Computed values

## cubic perovskite CsCaBr3 (Pm-3m)
DFT-r2SCAN results
calculated E$_{g}$: 5.18 eV

## rhombohedral C$_{2}$HfSi (R3m), uniaxial [0001] strain of +2%
rSCAN results
calculated E$_{g}$ (direct): 1.515 eV